Calculated properties

Q: What does optB88-vdW give for Au substituting for Ti in MoSi2-type Ti2Pd (I4/mmm) (1 in 18) (remark: doubtful: it includes the strain energy of another functional's geometry)?
A: The substitution energy is 0.3 eV.

Task: estimate the r2SCAN meta-GGA result for the Ta$_{\mathrm{Ru}}$ defect in Ca$_2$Ru$_2$O$_7$ (I4$_1$/amd, #141) (on 1 of 8 sublattice sites).
Answer: substitution energy -7.2 eV

Task: estimate the rev-vdW-DF2 result for the Sc$_{\mathrm{Mo}}$ defect in rhombohedral molybdenum diboride (on 1 of 8 sublattice sites).
Answer: density of states within about 0.4 eV of the Fermi level 0.255 states/eV per atom

Q: What does DFT (PBEsol) give for Ag9Ga2Sn (P4/mmm) (remark: doubtful)?
A: The density of states within about 0.4 eV of the Fermi level is 0.332 states/eV per atom.

Q: What does HSE06 hybrid DFT give for Ta12MoW5 (P-1) (far pair) (remark: doubtful: it includes the strain energy of another functional's geometry)?
A: The interaction energy of the pair (negative for attraction) is -0.009 eV.

Task: estimate the DFT (PBEsol) result for the (10-10) surface of MoPd5 (P-62m) (16.5 Å film).
Answer: density of states within about 0.2 eV of the Fermi level 1.010 states/eV per atom

Q: What does MS0 give for the Ga$_{\mathrm{B}}$ defect in Pt$_3$B$_2$ (R-3c, #167) (on 1 of 16 sublattice sites)?
A: The density of states within about 0.4 eV of the Fermi level is 0.153 states/eV per atom.

Q: What does r2SCAN meta-GGA give for the (110) surface of CaLaCuTe3 (P21/m) (7.7 Å film)?
A: The ionization potential is 4.5 eV.